Simulation summary

GaN, Mn substitutional on Ga adjacent to a N self-interstitial, charge -1, spin 2, about Cs symmetry, nucleus: Ga with 4 N at 1.92 to 1.96 Å, 3.19 Å from the atom with the most spin, mean of 2 alike
functional: PBEsol on HSE06 geometries
remark: the isotropic part lacks core polarization
A_iso(⁶⁹Ga): 16.9 MHz
dipolar hyperfine coupling T(⁶⁹Ga) (A∥ = A_iso + 2T): 0.85 MHz